Q: What does r²SCAN+rVV10 give for Tl₃InPu₂Te₆ [#12]?
A: The band centre from the valence band top (filled shells, Te 5p) is -2.15 eV.